Simulation summary

Crystal, Symmetry, Functional, Remark, Energy of formation [eV per atom]
NiAg2Cu4, Cm, MACE-MPA-0 (machine-learned potential), -, 0.12
hexagonal Mg₃Pd, P6₃/mmc, LDA, doubtful: it includes the strain energy of another functional's geometry, -0.41